## trirutile-type Li2TiF6, (001) surface plane, 18.1 Å slab
r2SCAN+D3(BJ)-ATM results
calculated lowest direct band-gap energy E_dir: 5.144 eV

## GeBi2Te4 (space group R-3m)
rev-vdW-DF2 results
lattice constant a: 4.355 angstrom
c-axis lattice parameter: 41.59 angstrom
mass density: 7.299 g cm⁻³
⟨d_NN⟩: 3.043 angstrom
avg. interlayer spacing: 13.86 angstrom
experimental value: a = 4.322 Å (trigonal), density 7.54 g/cm³ (hexagonal)

## BaSiGe (space group I41md)
optB88-vdW results
DOS near E_F (about ±0.4 eV): 0.345 states/eV per atom

## Al2PAs (space group R3m)
PBEsol results
cell volume per atom: 21.7 A^3/atom

## InGa2P3 (indium gallium phosphide) (space group Imm2), (100) surface plane, 7.9 Å slab
HSE06@PBE results
calculated lowest direct band-gap energy E_dir: 2.101 eV

## SnS2 (space group Pa-3), (110) surface, 4.5 Å film
HSE06 results
ionization potential (IP): 6.61 eV
experimental value: SnS2 (P-3m1): ionisation energy 6.44 eV (single crystal, 300 K, slight surface contamination, possible band bending, XPS)

## YSc3In2P6 (yttrium scandium indium phosphide) (space group C2/m)
PBEsol results
cell volume per atom: 19.8 A^3/atom

## AgS (silver sulfide) (space group C2/c), (010) surface plane, 6.4 Å slab
PW91 results
DOS near E_F (about ±0.2 eV): 1.009 states/eV per atom

## InGaS3 (space group R32), Zn substituting for Ga, 1 in 6
LDA results
remark: doubtful
net magnetic moment of the simulation cell (spin only): 0.000 μ_B
largest single-site spin moment (m_max): 0.000 μ_B

## Co-Cu compound Co2Cu (space group I4/mmm), neutral copper monovacancy, calculated in a cell of 27 atoms
PBE results
DOS near E_F (about ±0.4 eV): 1.028 states/eV per atom
spin polarization ratio near the Fermi energy: -64.32 %
net magnetic moment of the simulation cell (spin only): 29.45 μ_B
largest single-site spin moment (m_max): 1.712 μ_B

## MgAl2O4 (magnesium aluminum oxide) (space group I41/amd), antimony-for-magnesium substitution, substituted fraction x = 1/4
PBE results
lattice constant a: 5.834 angstrom
c-axis lattice parameter: 8.460 angstrom
average bond length at the dopant site (4 nearest neighbors): 2.190 angstrom
relative change in volume per atom: 5.782 %

## NbSiAs (space group P4/nmm), (100) surface plane, 8.7 Å slab
PBEsol results
DOS near E_F (about ±0.2 eV): 0.493 states/eV per atom

## Zr2SSe3 (space group Cm), two-dimensional (2D) nanosheet, 3L
revTPSS results
remark: doubtful
electron affinity: 5.24 eV

## SnGe4Si (space group P3m1), P substituting for Sn, 1 in 4
PET-OMAD-S (machine-learned potential) results
substitution energy E_sub: 0.05 eV

## WVSe2Te2 (space group P-6m2), antimony-for-selenium substitution, substituted fraction x = 1/8
rVV10 results
substitution energy E_sub: 1.74 eV

## GeSi3O8 (space group C2), neutral O vacancy (site 1 of 4), 24-atom cell, from the pure elements
PBE+D3 results
remark: doubtful: it includes the strain energy of another functional's geometry
E_form: 4.87 eV

## V2MoO8 (vanadium molybdenum oxide) (space group Cm), two-dimensional (2D) nanosheet, 1-layer-thick film
r2SCAN+rVV10 results
direction-averaged hole mass m_h (harmonic mean): 5.827 m₀

## TaMoGe2Si2 (space group C2/m)
SevenNet-l3i5 (machine-learned potential) results
shear modulus (VRH average): 84.30 GPa
Hill-averaged Young's modulus: 221.4 GPa

## NaLiLa2Ti4O12 (space group I4/mmm)
MACE-MPA-0 (machine-learned potential) results
formation energy per atom: -3.18 eV atom⁻¹

## LuTiN2 (lutetium titanium nitride) (space group P4/mmm), (110) surface plane, 8.9 Å slab
PBEsol results
surface energy γ: 1.09 J/m2

## HfGeO4 (space group Ima2)
PBE results
m_e*: 0.78 m₀

## TiAgAl2 (space group P4/mmm), neutral Ag vacancy, 32-atom cell
PBEsol results
DOS near E_F (about ±0.4 eV): 0.533 states/eV per atom

## BaSr2Hf3O9 (space group P4/mmm), neutral Sr vacancy, 30-atom cell
LDA results
remark: doubtful: the moment doesn't fit the electron count, so bands are partly filled on this k-mesh
net magnetic moment of the simulation cell (spin only): 0.800 μ_B
largest single-site spin moment (m_max): 0.070 μ_B

## PbSb2Te4 (space group R-3m), sheet, 2 layers
r2SCAN+rVV10 results
calculated lowest direct band-gap energy E_dir: 0.517 eV